{"compound": "amorphous SiO2 with 4.1 OH/nm²", "system": "HfCl4 adsorbed on a full inhibitor layer of butyl(dimethylamino)dimethylsilane (bound by SiMe2(nBu)(NMe2) + H* → SiC6H15* + C2H7N; 2.1 per nm²), 1.45 nm² cell", "method": "r²SCAN+rVV10", "remark": "one patch of a glass that a learned potential made; the slab has a lower form", "shortest chlorine–hydrogen distance, from the molecule to the surface [Å]": 2.54, "shortest hafnium–oxygen distance, from the molecule to the surface [Å]": 2.32, "height of the precursor's Hf relative to the undisturbed layer's topmost non-H atom [Å]": -2.1, "q_Bader of the adsorbed molecule [e]": -0.02}